DFT results

With RPA@PBEsol//r2SCAN+rVV10, we obtain for NH3 adsorbed on Si0.5Ge0.5(100), with OH on each dimer's Si and H on its Ge, on alternate sides of the row (coverage 0.82 per nm², intact) (remark: not checked against measurements; one random arrangement of the alloy) an adsorption energy, negative when adsorption is favourable of -0.58 eV.

With transition-state theory on rev-vdW-DF2//r2SCAN+rVV10, we obtain for the reaction O-H* + Ru(C6H6)(chd) → O-Ru(chd)(C6H6·H)* (Ru(C6H6)(chd) = (benzene)(1,3-cyclohexadiene)ruthenium) on non-crystalline Al2O3 with 7.2 surface OH groups per square nanometer (1.11 nm² slab cell, gas phase at 10 Pa) (remark: this method missed its lab check on sticking probabilities; a lower path may exist; includes a surface proton's move; one patch of a glass that a learned potential made; the slab has a lower form; with estimated vibrations) a base-10 logarithm of the unimolecular rate constant from the adsorbed state in s⁻¹ at 250 °C of -7.4.

Calculations on the reaction MoO2Br2 → MoO2Br2* (in which the surface's Si-N bond parts) at a full inhibitor layer of acetylacetone (enol) (bound by Hacac + NH2* → C5H7O2* + NH3; 3.4 per nm²), less one molecule per cell, on amorphous Si3N4 with 4.3 NH2 and 4.3 NH per nm² (1.16 nm² cell) with rev-vdW-DF2//r2SCAN+rVV10 (remark: not checked against measurements; its edge-sharing tetrahedra may be unusually reactive; one patch of a glass that a learned potential made; the slab has a lower form) yield a ΔE_r for forming the adsorbed products from the non-interacting reactants of -0.79 eV.

Calculations on S atom elimination from HfS2 upon gas-phase electron capture to leave the HfS⁻ anion with r2SCAN-D4//ωB97X-D3(BJ) (remark: not checked against measurements) yield a thermochemical onset at 0 K of 3.57 eV.

Calculations on the first transition state in the aqueous cleavage of the B-N bond of B(OH)2-NHB(NH2)2 (a cluster model of boron nitride) by HF (3 further explicit waters, etchant at 1 mol/L, associative path; at this point: B-F forms) with ωB97M-V/SMD//B3LYP-D4 yield a Wiberg bond index of the B–N bond to the leaving group of 0.72, an IAO atomic charge at the B centre of 0.92 e, an IAO partial charge of the leaving nitrogen atom of -0.71 e and a WBI(B–F, forming) of 0.11.

Calculations on a surface Mo atom (bonded to O and 10 Mo, and to C of the adsorbate; 1.1 Å below the adsorbate-free surface's top heavy atom; one of 2 alike) beside reacted AlMe3 (split into C2H6Al (on O) and CH3 (on Mo)) on Mo(110), with half a layer of O in threefold hollows (2×1) (coverage 0.89 per nm²) with r2SCAN on r2SCAN+rVV10 geometries (remark: other products may be lower) yield a ground-state q_Bader(Mo) of 0.58 e and a Q_Bader of Mo (final state, incl. core-hole charge) of 0.12 e.

With LDA, we obtain for h-BN-like AlN with 6.25% Si and 2.08% compensating vacancies on the cation sublattice, constrained to be planar (σ = 0, single SQS configuration, Al44Si3N48) (remark: not checked against measurements) a relative energy (wurtzite phase = 0) of 178.5 meV per formula unit.

Calculations on the reaction IrCl(CO)3(g) + e⁻ → IrCl(CO)2(g) + CO⁺(g) + 2e⁻ with PBE0-D3(BJ)//ωB97X-D3(BJ) (remark: not checked against measurements) yield a thermochemical onset at 0 K of 15.54 eV.

With r2SCAN+rVV10//rev-vdW-DF2, we obtain for cyclo[CCCH2CH2CHCHCH2CH]* → cyclo[CCCH2CH2CCHCH2CH]* + H* on Rh(211) (remark: the same calculation in rev-vdW-DF2 missed its lab check; the slab's lower magnetic state isn't used) a forward barrier E_a,fwd, referenced to the adsorbed reactant of 0.78 eV.

With B2GP-PLYP-D3(BJ)//ωB97X-D3(BJ), we obtain for the gas-phase dissociative electron attachment e⁻ + P(iPr)Cl2 → P(iPr)Cl⁻ + Cl (remark: not checked against measurements) a thermochemical onset at 0 K of 2.22 eV.

Calculations on a cluster of 5 Mo atoms on α-cristobalite SiO2(101) terminated by 2.4 OSi(CH3)3 and 2.4 OH groups per square nanometer (most favorable stacked or standing-up configuration) with r2SCAN+rVV10 (remark: may include a change of the surface itself; an atom lies within the surface) yield a shortest intracluster Mo–Mo distance of 2.20 Å, a shortest bond length to surface H of 2.11 Å, a Σq_Bader over the cluster atoms of 0.36 e, a net Hirshfeld spin moment of the cluster of 0.0 μ_B and an energy to detach the cluster from the support with its shape held frozen (positive if bound) of 2.60 eV.

Calculations on a selenium atom occupying an oxygen lattice site (SeO) in m-HfO2 (most stable configuration of each charge state) with HSE06 (remark: not checked against measurements) yield an E(2+/0) - E_VBM of 2.28 eV, a pressure coefficient of ε(+2/0) − E_V of -10 meV/GPa and a pressure coefficient of E_C − ε(+2/0) of 10 meV/GPa.

With r²SCAN, we obtain for an In atom (bonded to 5 O at 2.03 to 2.28 Å) in amorphous InGaZnO_x (In/Ga/Zn molar ratio 5/1/3) (quenched structure 3, no defects) (remark: such values missed their lab check, which had only other elements; a learned potential made the glass) a C_Q(¹¹⁵In) of 178 MHz and an asymmetry η_Q of the quadrupole coupling tensor of 0.78.

With r2SCAN+rVV10, we obtain for Si in place of Zr at the 180° domain wall on (100) in polar orthorhombic (Pca21) ZrO2 (with the tetragonal pattern kept and the polar layers in register, charge 0, defect at (0, 0, 0) of the non-polar parent's cell, one defect per 51 Å² of wall, wall moving with oxygen staying in its cation tetrahedron) (remark: not checked against measurements; depends on the cell's width) an energy barrier for moving the defect-free domain wall over the same wall area of 0.171 eV.

Calculations on polar orthorhombic (Pca21) Hf0.25Zr0.75O2 with Ge on 6.25% of the cation sites (stress-free, one quasi-random Zr23Hf7Ge2O64 cell) with r2SCAN+rVV10 (remark: not checked against measurements) yield an average high-frequency dielectric constant ε_∞ of 4.93.

Calculations on the gas-phase dissociative ionization e⁻ + EtPO3H2 → CH2P(O)(OH)2⁺ (rearranged) + CH3 + 2 e⁻ (parent molecule: ethylphosphonic acid) with PBE0-D3(BJ)//ωB97X-D3(BJ) (remark: not checked against measurements) yield a thermochemical onset at 0 K of 11.96 eV.

With rev-vdW-DF2, we obtain for Re on Mo's site beside a vacancy of Te in free-standing monolayer 2H-MoTe2 (remark: not checked against measurements) a formation energy when neutral (from hcp Re, bcc Mo and solid Te) of 3.48 eV.

With RPBE ΔSCF on r2SCAN+rVV10 geometries, we obtain for a C atom (in C4H9S; bonded to 2 H and 2 C; one of 2 alike) of reacted BuSH (split into C4H9S (on W) and H (on W)) on uncovered (110) face of tungsten (adsorption density 0.88 nm⁻²) (remark: not checked against measurements; other products may be lower) a core-level C 1s binding-energy shift (relative to C bonded to 2 H and 2 C in gaseous BuSH, 1.52 and 1.53 Å from its heavy neighbours, after adding the adsorbate-free surface's work function) of -1.15 eV.

Calculations on the formation of PtH(CH3)2Cl from Pt(CH3)2 and HCl by gas-phase oxidative addition with r2SCAN-D4//ωB97X-D3(BJ) (remark: the same calculation in ωB97M-V missed its lab check on transition metals' reaction enthalpies) yield a heat of reaction ΔH at 298 K of -110.2 kJ/mol.

Calculations on the product complex of the gas-phase reaction Hf(CH3O)(MeCp)2(CH3) + Si(NH2)4 → Hf(CH3O)(MeCp)2(NH2) + Si(CH3)(NH2)3 (singlet; second reactant: a molecular model of an amino group; surface modeled: silicon nitride) with PW6B95-D3(BJ)//ωB97X-D3(BJ) (remark: not checked against measurements) yield a 298 K enthalpy referenced to the isolated reactants of -43.8 kJ/mol.

Calculations on gaseous TaCl(OMe)⁻ (triplet, anion of: chloro(methoxo)tantalum) with PBE0-D3(BJ)//ωB97X-D3(BJ) (remark: the singlet is spin-contaminated, so the true gap is probably about twice this; a ground state's spin is unsure) yield a relative electronic energy of the singlet (triplet = 0) of 0.22 eV.

Calculations on one Bi atom on a substrate-free GaS single layer with an isolated S vacancy in the uppermost S plane with r2SCAN+rVV10 (remark: not checked against measurements; may not be converged) yield a through-sheet diffusion barrier from above, starting at the landing site of 4.53 eV and a penetration barrier from below, relative to the landing site of 2.20 eV.

Calculations on the reaction Al(CH3CH(CH2)CH3)2(iPr-amd)* → Al(CH3CH(CH2)CH3)2* + iPr-amd* on Al-terminated θ-CuAl2(001) (iPr-amd: N,N'-diisopropylacetamidinate) with rev-vdW-DF2 (remark: this method puts whole depositions too far uphill) yield a Δ_rE for separately adsorbed species of -0.32 eV.

Calculations on the gas-phase ion-pair formation e⁻ + ZrF2(NMe2) → ZrF(NMe2)⁺ + F⁻ + e⁻ with PBE0-D3(BJ)//ωB97X-D3(BJ) (remark: not checked against measurements) yield a thermochemical onset at 0 K of 9.72 eV.

With r2SCAN+rVV10, we obtain for F2 on clean amorphous InGaZnO4 (molecular adsorption, coverage 0.86 nm⁻²) (remark: one small patch, and a learned potential made the glass; at best metastable, as a reacted form is lower in r2SCAN+rVV10) an adsorbate net charge from Bader analysis of -0.04 e and a vacuum-level change caused by the adsorbate of -0.04 eV.

Calculations on Ba on Al's site in wurtzite AlN (space group P63mc) (charge -1) with PBEsol (partly with r2SCAN force constants) + T-matrix (remark: not checked against measurements; the defect's scattering is probably a little low; a weak resonance can come from the cell's size; from a small supercell, whose images affect the defect strongly) yield a phonon frequency at the scattering resonance of 2.4 THz.

With r²SCAN, we obtain for fcc Cu(100) with an O coverage of 10.8 atoms/nm², randomly deposited and annealed (configurational average (2 samples), supercell area A = 102 Å²) (remark: not checked against measurements; some of the deposited atoms didn't stay) a k∥-conserving fraction of electron reflection of 0.44 and a probability of electron reflection into another band of 0.00.

Calculations on polar orthorhombic (Pca21) Hf0.5Zr0.5O2 with Sc on 6.25% of the cation sites and compensating vacancies on 1.56% of the O sites ((001) film at -2% biaxial strain, one quasi-random Hf15Zr15Sc2O63 cell) with r2SCAN+rVV10 (remark: not checked against measurements) yield a calculated band-gap energy (counting any defect levels) of 3.88 eV.

With PBEsol on rescaled r2SCAN geometries, we obtain for cubic TiN (space group Fm-3m) a heat of formation of -1.93 eV/atom. When it is measured, the formation enthalpy is -336 kJ/mol (NaCl type, 298 K).

With RPBE//rev-vdW-DF2, we obtain for the SiH3SiH2* → SiH3* + SiH2* step on Si-terminated RhSi(011), MnP prototype, with b < a < c (remark: an adsorbate has partly split; the saddle has no imaginary mode on a rigid slab; the saddle is mainly another motion than the bond's breaking) a forward barrier E_a,fwd, referenced to the adsorbed reactant of 0.45 eV.

With optB88-vdW//rev-vdW-DF2, we obtain for the reaction of gaseous TaF5 with 13/4 SiH3CH3(g) to give solid TaSi2, 5/4 SiF4(g), 13/4 H2(g) and 13/4 CH4(g) (remark: this method missed its lab check, putting depositions too far uphill) a ΔE_elec of reaction of -3.14 eV, a Δ_rG at 200 °C, p_i = 1 bar for every gas of -4.49 eV, a Δ_rG at 300 °C, p_i = 1 bar for every gas of -4.78 eV and a Δ_rG at 400 °C, p_i = 1 bar for every gas of -5.07 eV.

Calculations on an In atom (bonded to 6 O; 3.48 Å from the defect) at an O vacancy (charge +2; the missing O was bonded to 3 In and 1 Zn; nearest metals Zn at 2.1 Å, In at 2.2 Å, In at 2.8 Å, In at 2.9 Å and Ga at 3.1 Å) in amorphous InGaZnO_x (In/Ga/Zn molar ratio 2/1/1) with LAK on r2SCAN geometries (remark: such values missed their lab check, which had only other elements; a learned potential made the glass; includes a lasting rearrangement of the glass) yield a C_Q(¹¹⁵In) of -145 MHz.